DFT results

Compound	Space group	Case	Functional	Remark	Result
bare RuAl (110) substrate	-	C atom (bonded to O and Ru, and to 2 Ru and Al of the surface; one of 3 alike) of intact adsorbed tricarbonyl(1,3-cyclohexadiene)ruthenium, adsorbed at a surface density of 1.00 × 10¹⁴ per cm²	PBEsol ΔSCF on r2SCAN+rVV10 geometries	not checked against measurements	core-level C 1s binding-energy shift (relative to C bonded to O and Ru in gaseous Ru(chd)(CO)3, after adding the adsorbate-free surface's work function) -2.59 eV
Σ25 (430)/[001] symmetric tilt boundary in a bcc Mo bicrystal	-	-	r²SCAN	not checked against measurements	W_sep 4.78 J/m²
otherwise bare Si₀.₅Ge₀.₅(001)-2×1 surface, biaxially strained by −2.0% to match the in-plane lattice of Si	-	reaction Ge2H5* → GeH2* + GeH3* (decomposition of an adsorbed fragment; the group's GeH3 moves to a surface Si atom that is two bonds from its site, and its Ge atom bonds to a surface Si atom that is bonded to its site) at the two atoms of one dimer (Si-Ge2H5 and Si-H), slab model with a 2.36 nm² lateral cell	r2SCAN+rVV10	this method missed its lab check on barriers; one random arrangement of the alloy; the saddle covers only part of the step	forward reaction barrier, Ea,fwd 2.16 eV
polar orthorhombic Pca2₁ HfO₂ with Al on an Hf site paired with a vacant O site at the 180° domain wall on (100)	-	defect complex of charge +1 at (0, 0, 0) and (0.25, -0.25, 0.25) in the paraelectric parent cell, 3-coordinated O site, one per 51 Å² of wall, tetragonal pattern unreversed, polar layers unshifted, oxygen staying within its cation tetrahedron as the wall advances	PBEsol on r2SCAN+rVV10 geometries	not checked against measurements; depends on the cell's width	domain-wall motion barrier without the defect, for the same wall area 0.321 eV
TaI₂* on Al-terminated Al₃Ta(110)	-	-	rev-vdW-DF2	-	Bader net charge Q_ads -0.61 e; ΔΦ upon adsorption (1 adsorbate per 1.4 nm²) 0.59 eV; wavenumber of the stiffest harmonic adsorbate mode 174 cm^-1
SiCl4 adsorbed on α-cristobalite SiO2(101) with 4.9 F per nm²	-	coverage 0.61 per nm², intact	r2SCAN+rVV10	-	sum of the net atomic Bader charges over the adsorbate 0.02 e; adsorbate-induced shift of the vacuum level -0.09 eV
Ga₂O₃ in the amorphous state	-	O atom (bonded to 3 Ga; 2.51 Å from the defect) at an O vacancy (charge +2; the missing O was bonded to 4 Ga; nearest metals Ga at 2.1 Å, Ga at 2.2 Å, Ga at 2.3 Å, Ga at 2.4 Å and Ga at 3.3 Å)	HSE06 on r2SCAN geometries	such values missed their lab check; a learned potential made the glass	nuclear quadrupole coupling constant C_Q of ¹⁷O 5.98 MHz
Cu₂O(100) surface bearing 5.6 bridging OH groups per nm², representing the native oxide of copper	-	reaction RuO4 → RuO3* + O*, 1.43 nm² of surface per supercell	rev-vdW-DF2//r2SCAN+rVV10	r2SCAN+rVV10 missed its lab check on barriers; a lower path may exist; a spin crossing wasn't calculated; a structure isn't fully relaxed; an electron probably moves on adsorption; its electronic state is in doubt	ΔE‡ (from the adsorbed state) 1.12 eV
intermetallic Mg₃Pt₂Al	Fd3̄m	relaxed using the r2SCAN functional	r²SCAN	-	ballistic conductance per unit area across the (001) plane 0.404 ×10¹⁵ S/m²; ballistic conductance per unit area across the (110) plane 0.422 ×10¹⁵ S/m²; ballistic conductance per unit area across the (111) plane 0.409 ×10¹⁵ S/m²
Al(CH₃)* dissociation into Al* and CH₃* on Ru(101̄5)	-	-	RPBE//rev-vdW-DF2	-	activation energy from the adsorbed reactant 0.36 eV
wz-AlN with a cation-site La concentration of 33.3%	-	(0001) film, εxx = εyy = -3%, single SQS cell (Al₃₂La₁₆N₄₈), single ferroelectric domain	LDA	not checked against measurements	stiffness coefficient C11 222 GPa; stiffness coefficient C12 136 GPa; stiffness coefficient C13 108 GPa; stiffness coefficient C33 255 GPa; stiffness coefficient C44 38 GPa
w-CoO(0001) with a bridging OH density of 5.7 × 10¹⁴ cm⁻² (Co native oxide model)	-	reaction O-H* + HfCp(OMe)3 → O-Hf(C5H5)(OMe)2* + MeOH (HfCp(OMe)3 = (cyclopentadienyl)trimethoxohafnium), 1.40 nm² surface unit cell, gas-phase pressure of 10 Pa	transition-state theory on HSE06-D3(BJ)//r2SCAN+rVV10	not checked against measurements	activation energy from the local Arrhenius slope for gaseous product desorption at 250 °C 0.50 eV; log10 of the desorption rate constant of the gaseous product in s⁻¹ at 250 °C 12.2